Calculated properties

* HfZrS4, freestanding sheet, biaxial strain ε∥ = +1.5%: r2SCAN meta-GGA strain energy per atom 5.110 meV/atom, average in-plane stress (tensile positive) 1.437 N/m
* ZrPt3Si3Ge (space group Pm), (001) biaxial strain, ε∥ = +2%, ε⊥ = 0: PET-OMAD-S (machine-learned potential) strain energy per atom 13.78 meV/atom, average in-plane stress (tensile positive) 6.651 GPa
* Sn2GeSi (space group Pm), uniaxial strain ∥ [001]: -1%: DFT-LDA strain energy per atom 0.908 meV/atom, longitudinal stress in uniaxial tension (+) or compression (−) -1.043 GPa
* SnGe3O8 (space group Cmmm), uniaxial strain ∥ [010]: -1.2%: rigid-ion Morse (force field) strain energy per atom 2.153 meV/atom, longitudinal stress in uniaxial tension (+) or compression (−) -5.767 GPa